Computed values

r2SCAN gives Sn on Hf's site next to a vacancy of O in monoclinic HfO2 (space group P21/c) (on the O site with 3 Hf neighbours at a mean 2.08 Å, net spin 0 μB at charge +2 and 1 μB at charge +1, in a metastable form at charge +2) (remark: one charge is never the lowest (negative U); such values missed their lab check) a 0 K emission peak width (FWHM) for capture of a CBM electron by the +2 charge state of 0.51 eV.